1. beta-trisilicon tetranitride (space group P63/m), arsenic incorporated on the nitrogen sublattice (As_N), at the 6h position with 3 Si nearest neighbours, average bond length 1.74 Å: DD-RSH-CAM transition level above valence band (+2/0) 1.53 eV, transition level below conduction band (+2/0) 5.35 eV, transition level above valence band (0/-2) 5.64 eV, transition level below conduction band (0/-2) 1.24 eV